Simulation summary

* ordered Mg₀.₁₂₅Zn₀.₈₇₅O (space group R3m), (101̄0) in-plane biaxial strain of -0.5%: DFT (LDA) calculated electronic band gap 0.67 eV